Calculated properties

compound  system  functional  remark  result
Ba-doped polar orthorhombic ZrO2 (Pca2₁) with Ba on 6.25% of cation sites and charge-compensating vacancies on 3.12% of O sites  (111) film, -2% biaxial strain, Zr30Ba2O62 SQS cell, single domain, axis 1 = long axis, axis 3 ∥ P (fluorite reference)  DFT-PBEsol  not checked against measurements  piezoelectric tensor element e33 -2.93 C/m2; piezoelectric tensor element e31 -1.23 C/m2; piezoelectric tensor element e32 -3.15 C/m2; piezoelectric tensor element e15 -0.27 C/m2; piezoelectric tensor element e24 0.61 C/m2
Ga,Nb-codoped polar orthorhombic ZrO2 (Pca2₁) with 3.12% Ga and 3.12% Nb on the cation sites  cell and ions relaxed to zero stress, single Zr30GaNbO64 SQS cell, single-domain state, 1 along the long axis, 3 along P measured from the fluorite phase  r2SCAN+rVV10  not checked against measurements  piezoelectric tensor element e33 -1.80 C/m2; piezoelectric tensor element e31 -2.17 C/m2; piezoelectric tensor element e32 -2.14 C/m2; piezoelectric tensor element e15 -0.32 C/m2; piezoelectric tensor element e24 0.79 C/m2
wurtzite Al0.75Sc0.25N with 4.17% Zn and 4.17% Hf on the cation sublattice  unstressed single-domain crystal, disorder represented by a single Al32Sc12Hf2Zn2N48 quasirandom cell  DFT-PBEsol  not checked against measurements  piezoelectric tensor element e33 2.49 C/m2; piezoelectric tensor element e31 -0.74 C/m2; piezoelectric tensor element e15 -0.29 C/m2; piezoelectric stress constant e31,f of a clamped thin film -2.30 C/m2
ZrO2 (Pca2₁)  (011) film, -2% biaxial strain, single domain, axis 1 = long axis, axis 3 ∥ P (fluorite reference)  DFT (LDA)  not checked against measurements  piezoelectric tensor element e33 -2.08 C/m2; piezoelectric tensor element e31 -0.78 C/m2; piezoelectric tensor element e32 -1.61 C/m2; piezoelectric tensor element e15 -0.04 C/m2; piezoelectric tensor element e24 0.91 C/m2
wurtzite GaN with Zn on 8.33% of the cation sites and Nb on 4.17% of the cation sites  stress-free, one quasi-random Ga42Zn4Nb2N48 cell, single domain  DFT (LDA)  not checked against measurements  piezoelectric tensor element e33 0.91 C/m2; piezoelectric tensor element e31 -0.45 C/m2; piezoelectric tensor element e15 -0.30 C/m2; piezoelectric stress constant e31,f of a clamped thin film -0.72 C/m2
wurtzite GaN with La on 8.33% of the cation sites  stress-free, one quasi-random Ga44La4N48 cell, single domain  DFT-HSE06  not checked against measurements  piezoelectric tensor element e33 0.90 C/m2; piezoelectric tensor element e31 -0.46 C/m2; piezoelectric tensor element e15 -0.35 C/m2; piezoelectric stress constant e31,f of a clamped thin film -0.73 C/m2
polar orthorhombic (Pca21) Hf0.5Zr0.5O2 with Y on 6.25% of the cation sites and compensating vacancies on 1.56% of the O sites  (111) film at 0% biaxial strain, one quasi-random Hf15Zr15Y2O63 cell, single domain, axis 1 the long one and 3 along the polarization as counted from fluorite  DFT (LDA)  not checked against measurements  piezoelectric tensor element e33 -1.44 C/m2; piezoelectric tensor element e31 -0.86 C/m2; piezoelectric tensor element e32 -1.42 C/m2; piezoelectric tensor element e15 -0.09 C/m2; piezoelectric tensor element e24 0.74 C/m2
wurtzite Ga0.75Sc0.25N with B on 16.7% of the cation sites  stress-free, one quasi-random Ga28Sc12B8N48 cell, single domain  r2SCAN+rVV10  not checked against measurements  piezoelectric tensor element e33 1.51 C/m2; piezoelectric tensor element e31 -0.59 C/m2; piezoelectric tensor element e15 -0.21 C/m2; piezoelectric stress constant e31,f of a clamped thin film -1.29 C/m2
wurtzite AlN with Zn on 16.7% of the cation sites and Zr on 16.7% of the cation sites  (0001) film at -2% biaxial strain, one quasi-random Al32Zn8Zr8N48 cell, single domain  DFT-r2SCAN  not checked against measurements  piezoelectric tensor element e33 1.53 C/m2; piezoelectric tensor element e31 -0.75 C/m2; piezoelectric tensor element e15 -0.47 C/m2; piezoelectric stress constant e31,f of a clamped thin film -1.36 C/m2
wurtzite AlN with 16.7% Ga and 16.7% Lu on the cation sublattice  unstressed single-domain crystal, disorder represented by a single Al32Ga8Lu8N48 quasirandom cell  DFT-r2SCAN  not checked against measurements  piezoelectric tensor element e33 1.63 C/m2; piezoelectric tensor element e31 -0.59 C/m2; piezoelectric tensor element e15 -0.30 C/m2; piezoelectric stress constant e31,f of a clamped thin film -1.24 C/m2
Ga-doped polar orthorhombic ZrO2 (Pca2₁) with Ga on 6.25% of cation sites and charge-compensating vacancies on 1.56% of O sites  (001) film, -2% biaxial strain, Zr30Ga2O63 SQS cell, single domain, axis 1 = long axis, axis 3 ∥ P (fluorite reference)  DFT-r2SCAN  not checked against measurements; functionals disagree widely  piezoelectric tensor element e33 -0.30 C/m2
polar orthorhombic (Pca21) ZrO2 with Ga on 12.5% of the cation sites and compensating vacancies on 3.12% of the O sites  (111) film at +2% biaxial strain, one quasi-random Zr28Ga4O62 cell, single domain, axis 1 the long one and 3 along the polarization as counted from fluorite  DFT-PBEsol  not checked against measurements; the polar phase is strongly distorted  piezoelectric tensor element e33 -0.87 C/m2; piezoelectric tensor element e31 -0.94 C/m2; piezoelectric tensor element e32 -0.96 C/m2; piezoelectric tensor element e15 -0.11 C/m2; piezoelectric tensor element e24 0.91 C/m2
wurtzite ZnO with 66.7% Mg on the cation sublattice  (0001) layer biaxially strained by -3%, one quasi-random Mg32Zn16O48 structure, one polar domain  r2SCAN+rVV10  not checked against measurements  piezoelectric tensor element e33 1.15 C/m2; piezoelectric tensor element e31 -0.74 C/m2; piezoelectric tensor element e15 -0.60 C/m2; piezoelectric stress constant e31,f of a clamped thin film -1.25 C/m2
wurtzite AlN with 25% Zn and 25% Sn on the cation sublattice  unstressed single-domain crystal, disorder represented by a single Al24Zn12Sn12N48 quasirandom cell  DFT-HSE06  not checked against measurements  piezoelectric tensor element e33 1.32 C/m2; piezoelectric tensor element e31 -0.54 C/m2; piezoelectric tensor element e15 -0.37 C/m2; piezoelectric stress constant e31,f of a clamped thin film -0.95 C/m2
wurtzite AlN with Sc on 16.7% of the cation sites  (0001) film at -2% biaxial strain, one quasi-random Al40Sc8N48 cell, single domain  DFT-r2SCAN  not checked against measurements  piezoelectric tensor element e33 1.41 C/m2; piezoelectric tensor element e31 -0.74 C/m2; piezoelectric tensor element e15 -0.42 C/m2; piezoelectric stress constant e31,f of a clamped thin film -1.26 C/m2
wurtzite-type Al0.67Sc0.33N doped with silicon on 2.08% of the cation sites and carbon on 2.08% of the anion sites  unstressed single-domain crystal, disorder represented by a single Al31Sc16SiCN47 quasirandom cell  DFT-HSE06  not checked against measurements  piezoelectric tensor element e33 2.56 C/m2; piezoelectric tensor element e31 -0.76 C/m2; piezoelectric tensor element e15 -0.23 C/m2; piezoelectric stress constant e31,f of a clamped thin film -2.40 C/m2